First-principles data

## Li$_4$PdF$_2$ (lithium palladium fluoride) [I4/mmm]
DFT-r2SCAN results
E$_f$: -1.88 eV atom⁻¹